Simulation summary

PBE0-D3(BJ) gives the gas-phase reaction AlMe2Cl(AsH3) → AlMe2Cl + AsH3 an Al-As bond distance to the departing ligand in the reactant complex of 2.681 Å, a total Wiberg-Mayer bond order to the leaving ligand of 0.45, a compliance-based force constant of the bond that breaks of 39 N/m, a Q<sub>Bader</sub>(L), L = leaving ligand, reactant geometry of 0.04 e and a D<sub>e</sub> to unrelaxed fragments of 65 kJ mol⁻¹. PBE0-D3(BJ) gives the gas-phase reaction AlF3(AsH3) → AlF3 + AsH3 an Al-As bond distance to the departing ligand in the reactant complex of 2.586 Å, a total Wiberg-Mayer bond order to the leaving ligand of 0.48, a compliance-based force constant of the bond that breaks of 64 N/m, a Q<sub>Bader</sub>(L), L = leaving ligand, reactant geometry of 0.08 e and a D<sub>e</sub> to unrelaxed fragments of 106 kJ mol⁻¹.